DFT results

Task: estimate the HSE06 result for a •C≡C3 dangling-bond defect centered on a top-layer Si site near the SiO<sub>2</sub>/4H-SiC{0001} interface (model 4) (0.9 Å into the 4H-SiC from interface 1, the Si face, (0001), of 4H-SiC against SiO2, total charge 0, reaction: among the atoms of C• + NH3, a step that breaks Si-N and forms C-N) (remark: one path at one site in one model; a more direct path may be much lower; not checked against measurements).
Answer: energy of the transition state relative to the neutral dangling bond alone and NH3 in the gas 1.25 eV

Task: estimate the r2SCAN+rVV10 result for a silicon dangling bond with two O back-bonds and one Si back-bond near the SiO<sub>2</sub>/Si(111) interface (1.4 Å into the amorphous SiO2 from interface 1, total charge 0, reaction: Si• + NH3 → Si-NH2 + H) (remark: one path at one site in one model; the released atom ends up bonded, not free; an end point may not be fully relaxed; more than one step, with one saddle converged; not checked against measurements).
Answer: energy of the transition state relative to the neutral dangling bond alone and NH3 in the gas -0.12 eV

Q: What does RPBE give for three-coordinated Si bonded to one Ge, one O and one Si near the interface of HfO<sub>2</sub>/SiO<sub>2</sub> on Si<sub>0.75</sub>Ge<sub>0.25</sub>(001) biaxially strained to Si (0.6 Å into the Si0.75Ge0.25 from interface 1, the upper (001) face of Si0.75Ge0.25 against SiO2, total charge 0, reaction: Si• + NH3 → Si-NH2 + H) (remark: one path at one site in one model; the bonds that change differ from those named; the released atom ends up bonded, not free; not checked against measurements)?
A: The energy of the transition state relative to the neutral dangling bond alone and NH3 in the gas is 1.04 eV.

Task: estimate the HISS result for a dangling bond on a Si atom bound to one other Si and two O atoms in the vicinity of the SiO<sub>2</sub> interface on (110) Si<sub>0.75</sub>Ge<sub>0.25</sub> pseudomorphic to Si (1.4 Å into the amorphous SiO2 from interface 1, total charge 0, reaction: Si• + NH3 → Si-NH2 + H) (remark: one path at one site in one model; the released atom ends up bonded, not free; an end point may not be fully relaxed; more than one step, with one saddle converged; not checked against measurements).
Answer: energy of the transition state relative to the neutral dangling bond alone and NH3 in the gas 0.57 eV